{"formula": "[ZnF4]2- (solvent: water)", "case": "tetrahedral configuration, multiplicity 1", "xc": "B3LYP-D4/C-PCM with no outer waters", "zero-point energy [kJ/mol]": 13.7, "harmonic wavenumber of the symmetric stretch of the bonds to Zn [cm-1]": 439, "coordination number of Zn": 4}
{"formula": "[Cu(C10H12N2O8)]2- (solvent: water)", "case": "distorted octahedral, doublet, ligand bound by 2 amine N and 4 carboxyl O; ligand, in any protonation state: ethylenediaminetetraacetate", "xc": "B3LYP-D4/C-PCM with no outer waters", "zero-point energy [kJ/mol]": 621.0, "coordination number of Cu": 6}
{"formula": "[Au(SO3)2]3− in water", "case": "linear, singlet, ligand bound by 2 S; ligand, in any protonation state: sulfite", "xc": "B3LYP-D4/C-PCM with no outer waters", "zero-point energy [kJ/mol]": 62.5, "coordination number of Au": 2}
{"formula": "aqueous C8H4O4²⁻", "case": "singlet; ligand, in any protonation state: phthalate", "xc": "B3LYP-D4/C-PCM with no outer waters", "zero-point energy [kJ/mol]": 273.7}